Calculated properties

Q: What does RPBE//rev-vdW-DF2 give for the surface step ZrI<sub>4</sub>* + AlH<sub>2</sub>* → AlH<sub>2</sub>I* + ZrI<sub>3</sub>* at the Al-terminated (110) facet of D0_23-type ZrAl<sub>3</sub> (remark: this method puts whole depositions too far uphill)?
A: The surface reaction energy ΔE, each adsorbate in its own cell is -0.19 eV.

Q: What does RPBE//rev-vdW-DF2 give for CH<sub>2</sub>C(O)CHC(O)O on the (111) surface of platinum (remark: the same calculation in rev-vdW-DF2 missed its lab check)?
A: The formation energy referenced to gas-phase CH<sub>4</sub>, H<sub>2</sub>O and H<sub>2</sub> is 7.85 eV.

Task: estimate the DFT-r2SCAN result for (Ca, Sn)-codoped w-GaN with Ca on 4.17% and Sn on 4.17% of cation sites (σ = 0, Ga<sub>44</sub>Ca<sub>2</sub>Sn<sub>2</sub>N<sub>48</sub> SQS (one configuration), homogeneous P reversal, wurtzite → h-BN-like → inverted wurtzite) (remark: the same calculation in r2SCAN+rVV10 missed its lab check; real films switch at far lower fields).
Answer: intrinsic coercive field from the maximum slope of the switching path, forward 37.4 MV/cm and theoretical intrinsic coercivity from the steepest slope of the polarization-reversal path, backward 37.0 MV/cm

Task: estimate the DFT-HSE06 result for P on Si's site next to Y on Hf's site in HfSiO4 (I41/amd) (charge -1, spin 1/2, about C1 symmetry, nucleus: Si with 4 O at 1.62 to 1.63 Å, 5.47 Å from the atom with the most spin) (remark: this charge is never the stable one; the isotropic part lacks core polarization).
Answer: eigenvalue of A(²⁹Si) closest to zero -1.60 MHz, ²⁹Si hyperfine parameter A<sub>2</sub> (principal values ordered by magnitude) -1.70 MHz and largest-magnitude principal component of A(²⁹Si) -2.33 MHz

Task: estimate the result of a mean-field microkinetic model on r2SCAN+rVV10//rev-vdW-DF2 (worse than guessing on published processes) for thermal ALD of NiAl on Al/Ni-terminated NiAl(110) from Ni(dmap)2, then AlI3, then H2 (doses: 10 Pa for 2 s then 100 Pa for 10 s then 100 Pa for 10 s, with 5 s purges, dmap: 1-dimethylamino-2-propoxide) (remark: this model missed its lab check; growth from the precursor alone may be false; the model has no sink for the precursor's carbon, so any that stays limits growth; saturation is unsure, as dense layers rebuild the surface; self-limited growth, off the film's composition, with solid Al2O3 favoured).
Answer: net number of Al atoms deposited per unit area per cycle at 400 °C 1.9 atoms/nm² and net number of Ni atoms deposited per unit area per cycle at 400 °C 4.3 atoms/nm²

Q: What does r2SCAN with a full core hole give for the mean spectrum of 8 random O atoms in amorphous Ga-Zn mixed oxide with a molar Ga-to-Zn ratio of 1:5 (defect-free, melt-quenched sample 4, broadened by 1 eV, energy scale aligned to the experimental peak of ZnO) (remark: such values missed their lab check; a learned potential made the glass)?
A: The oxygen K-edge photoabsorption onset (defined by σ reaching 0.25 Mb) is 532.18 eV, the centroid energy of the O K-edge absorption spectrum between 528 and 548 eV is 538.50 eV and the energy of the absorption maximum in the single-peaked O K-edge spectrum is 534.6 eV.

Q: What does LAK on r2SCAN geometries give for an O atom (bonded to 4 In; 3.50 Å from the defect) (the lower in coupling of 2 such) at an O vacancy (charge +2; the missing O was bonded to 3 In; nearest metals In at 2.2 Å, In at 2.3 Å, In at 2.4 Å, In at 3.1 Å and In at 3.2 Å) in In<sub>2</sub>O<sub>3</sub> in the amorphous state (remark: such values missed their lab check; a learned potential made the glass)?
A: The electric quadrupole coupling constant C_Q of the O-17 nucleus is -2.69 MHz.

Task: estimate the HSE06 on r2SCAN+rVV10 geometries result for (Mg, Si)-codoped w-AlN with Mg on 8.33% and Si on 8.33% of cation sites ((0001) epitaxial film, biaxial strain of -3%, alloy modelled by one Al<sub>40</sub>Mg<sub>4</sub>Si<sub>4</sub>N<sub>48</sub> SQS, spatially uniform P reversal passing through hexagonal BN-like layers).
Answer: calculated VBM–CBM gap (at the transition state) 4.70 eV

Task: estimate the binary-encounter-Bethe (BEB) theory on G0W0 levels//ωB97X-D3(BJ) result for gaseous SiF3(NHMe) (name: trifluoro(methylamino)silane) (remark: not checked against measurements).
Answer: total EI cross section (12 eV) 0.138 Å², total EI cross section (15 eV) 0.468 Å², total EI cross section (20 eV) 2.05 Å², total EI cross section (30 eV) 5.46 Å², total EI cross section (50 eV) 8.95 Å² and total EI cross section (70 eV) 10.2 Å²

Q: What does r2SCAN+rVV10//rev-vdW-DF2 give for the reaction Mo((CH3)3CN)2(N(CH3)2)2* → Mo((CH3)3CN)2(CH3NCH2)(N(CH3)2)* + H* on Mo(321) precovered with 3.0 N(CH3)2 per nm² (slab cell with a surface area of 1.67 nm²) (remark: the same calculation in rev-vdW-DF2 missed its lab check on clean surfaces' barriers; the program warned about an electronic state; an adsorbed state may be short-lived; further bonds break past the saddle)?
A: The reaction barrier measured from the adsorbed reactant is 0.38 eV.

Task: estimate the rev-vdW-DF2//r2SCAN+rVV10 result for the etch step (*O)SiF3 + HCl(g) + H2O(g) → *OH + H2O(g) + SiClF3(g) (HCl breaking the last Si-O back bond, with H2O as the proton's relay; once the site has reacted with 2 HF) on OH-terminated SiO<sub>2</sub>(101) (α-cristobalite, single silanols, 4.9 OH nm⁻²) (A<sub>cell</sub> = 1.63 nm²) (remark: not checked against measurements).
Answer: ΔE<sub>rxn</sub> with reactants and products at infinite separation 0.44 eV, reaction energy E<sub>rxn</sub> (separated reactants to separated products, best of the sites sampled) 0.30 eV, ΔE (separated reactants → adsorbed products) -0.33 eV and energy change on desorption of both gaseous product molecules 0.78 eV

Q: What does r2SCAN on r2SCAN+rVV10 geometries give for a surface Ag atom (bonded to 9 Ag, and to Cl of the adsorbate; level with the adsorbate-free surface's top heavy atom; one of 7 alike) beside the adsorbed product of the step MoCl5 → MoCl4* + Cl* on Ag(111) (clean surface) (surface coverage 0.87 nm⁻²) (remark: may be in another magnetic state; the product may have lower forms)?
A: The atoms-in-molecules (AIM) charge on Ag in the ground state is 0.13 e, the Bader charge of Ag with the core hole (hole charge included) is 0.57 e and the spread of initial-state Ag 3d5/2 binding-energy shifts over like sites (maximum minus minimum) is 0.14 eV.

Task: estimate the DFT-PBEsol result for the band of the bend of NH bonded to Ga and Si (the higher in wavenumber of 2 such; one mode per cell) at the reacting site after the step N-H* + SiMe3(NMe2) → N-SiMe3* + HNMe2 on GaN(10-10) with all Ga on-top sites singly occupied by NH<sub>2</sub> and all N on-top sites by H (1.0 nm² per periodic cell) (remark: not checked against measurements; another conformer than in r2SCAN+rVV10; the product may have lower forms; rough, from few k-points).
Answer: in-plane infrared intensity I<sub>x</sub> + I<sub>y</sub> per cell 13 km/mol

Task: estimate the PBE0-D3(BJ)/SMD//B3LYP-D4 result for the aqueous cleavage of the Si-O bond of Si(NH2)(OH)2-OSiH3 (a cluster model of silicon oxynitride) by H2PO4⁻ (3 further explicit waters, etchant at 1 mol/L, associative path) (remark: this method missed its lab check).
Answer: complexation free energy at 25 °C (reactant complex minus separated reactants) 2.4 kJ mol⁻¹, activation free energy ΔG‡ from the isolated reactants to TS1 at 25 °C (H transfer with formation of the Si-O bond) 23.7 kJ mol⁻¹, Gibbs energy of the addition intermediate at 25 °C measured from the isolated reactants -36.7 kJ mol⁻¹, ΔG<sub>TS2</sub> (Si-O breaking + H transfer, T = 25 °C, relative to the free reactants) 35.8 kJ mol⁻¹ and product-complex free energy at 25 °C, referenced to the free reactants 17.9 kJ mol⁻¹

Task: estimate the r2SCAN with HSE06 band edges result for Y<sub>Ga</sub> in Ga<sub>3</sub>AlP<sub>4</sub> (P-43m) (atomically ordered alloy, growth limit most favourable to defect formation, yttrium and gallium chemical potentials of -2.7 and 0 eV, respectively, measured from the elements) (remark: not converged with the cell's size; not checked against measurements).
Answer: formation energy in the 0 charge state with the Fermi level at the valence band maximum 2.46 eV and defect formation energy E^f for a mid-gap Fermi level 2.46 eV

Q: What does r2SCAN + harmonic transition-state theory give for N<sub>i</sub> migration in Os (P6<sub>3</sub>/mmc) (∥ [001], fastest axis) (remark: this method missed its lab check on diffusivities; reaching this path from the most stable site may cost more)?
A: The common logarithm of the diffusion constant in m² s⁻¹ at 100 °C is -22.5, the common logarithm of the diffusion constant in m² s⁻¹ at 400 °C is -15.3, the common logarithm of the diffusion constant in m² s⁻¹ at 800 °C is -12.0, the activation energy for diffusion from the Arrhenius slope at 400 °C is 1.19 eV and the log10 D<sub>0</sub> (D<sub>0</sub> in m²/s, T = 400 °C) is -6.4.